Computed values

| crystal | symmetry | system | theory | remark | result |
|---|---|---|---|---|---|
| Sr8AuAs5 | #82 | neutral Sr vacancy (site 1 of 2), 28-atom cell | GGA-PBEsol | doubtful: the moment doesn't fit the electron count, so bands are partly filled on this k-mesh | net spin moment of the cell 0.772 μB; largest spin moment on one atom 0.104 μB |
| SrMg4Y3 | P4/mmm | Cd substituting for Mg, 1 in 16 | r2SCAN+SOC | doubtful: it includes the strain energy of another functional's geometry | substitution energy -0.6 eV |
| RbK2Bi | P-6m2 | Na substituting for K (next to 3 Bi and 6 K), 1 in 12 | HSE | doubtful: it includes the strain energy of another functional's geometry | substitution energy 0.0 eV |
| Y6PSe3S2(010) surface | #12 | 17.7 Å film | LDA | - | work function 3.0 eV |
| GeSc2Te4 | #119 | - | LDA | - | calculated band gap 0.0 eV |
| CoAl2 | P4/mmm | neutral Co vacancy, 24-atom cell | HSE12 | - | density of states within about 0.4 eV of the Fermi level 0.258 states/eV per atom |
| magnesium orthosilicate (Mg2SiO4) | #164 | substitutional Be on the Si site, 1 in 6 | PBEsol+U | - | net spin moment of the cell 1.999 μB; largest spin moment on one atom 0.414 μB |
| HfNi6Sb | #123 | - | r²SCAN | - | lattice constant a 3.702 Å; lattice constant c 7.345 Å |